Task: estimate the r2SCAN+SOC result for V_Ir[0] (site 1 of 2) in tetragonal Ti4MoIr3 intermetallic (I4/mmm, #139) (32-atom cell).
Answer: N(E) within ~0.4 eV of EF 0.518 states/eV per atom

Q: What does LDA give for cubic rubidium potassium phosphide RbK2P (Fm-3m, #225)?
A: The CBM effective mass is 0.12 m_e.

Task: estimate the HISS result for tetragonal strontium magnesium palladium antimonide Sr2MgPd4Sb3 (P-4m2, #115) (remark: doubtful: the cell is unstable against strain in DFT).
Answer: G_Hill 23.76 GPa, aggregate Young's modulus Y (VRH) 64.85 GPa, elastic tensor component C11 131.4 GPa, elastic tensor component C12 32.16 GPa, elastic tensor component C13 71.81 GPa and elastic tensor component C33 105.8 GPa

Q: What does optB88-vdW give for rhombohedral Hf5Ti2C3N4 (R3m, #160)?
A: The N(E) within ~0.4 eV of EF is 0.279 states/eV per atom.

Q: What does HSE06 give for P_C in cubic molybdenum aluminum carbide Mo3Al2C (P4132, #213) (1 in 4)?
A: The N(E) within ~0.4 eV of EF is 0.507 states/eV per atom.

Q: What does r²SCAN give for the (311) surface of MoO2 (Fm-3m) (8.9 Å film)?
A: The ionisation energy is 4.9 eV.

Task: estimate the PET-OMat-S (machine-learned potential) result for V_N[0] (next to 1 Ge, 2 Si and 1 Sn) in monoclinic SnGe3Si2N8 (C2/m, #12) (28-atom cell, from the pure elements).
Answer: E_form 1.4 eV

Task: estimate the LDA result for O substituting for C in HfZrC (P3m1) (1 in 9) (remark: doubtful: it includes the strain energy of another functional's geometry).
Answer: substitutional energy -4.1 eV

Q: What does AM05 give for β-RbCrCl3 (C2/m) (remark: not the ground state)?
A: The net spin moment is 0.8 μB per atom.

Task: estimate the r²SCAN result for Ra_La in a sheet of lanthanum thallium iodide LaTlI (1 in 8) (remark: doubtful: the moment doesn't fit the electron count, so bands are partly filled on this k-mesh).
Answer: net spin magnetic moment per cell 0.556 μB and largest on-site spin moment 0.032 μB

Q: What does HSE06 give for orthorhombic nickel zinc silicide Ni8ZnSi2 (Immm, #71)?
A: The theoretical VBM–CBM gap is 0.0 eV.

Q: What does PET-OMat-S (machine-learned potential) give for hexagonal SrPtZn intermetallic (P63/mmc, #194)?
A: The G_Hill is 20.38 GPa, the aggregate Young's modulus Y (VRH) is 54.80 GPa, the elastic tensor component C11 is 106.6 GPa, the elastic tensor component C12 is 72.13 GPa, the elastic tensor component C13 is 39.74 GPa and the elastic tensor component C33 is 58.44 GPa.

Q: What does PET-MAD-S 1.6 (machine-learned potential) give for the (11-20) trigonal Zr4Sb2AsP surface (P-3m1, #164) (9.6 Å film)?
A: The surface energy is 1.5 J/m2.

Q: What does HSE06 give for Fe_V in orthorhombic calcium vanadium oxide CaV2O5 (Pmmn, #59) (1 in 8) (remark: not the ground state; doubtful)?
A: The theoretical widest DOS gap near the Fermi level EF is 1.742 eV.

Task: estimate the r²SCAN result for a neutral Zn-on-In antisite in YZnIn2 (P4/mmm) (32-atom cell).
Answer: N(E) within ~0.4 eV of EF 0.367 states/eV per atom

Q: What does HSE06 give for tetragonal barium tantalum oxide Ba3Ta2O7 (I4/mmm, #139)?
A: The N(E) within ~0.4 eV of EF is 0.215 states/eV per atom.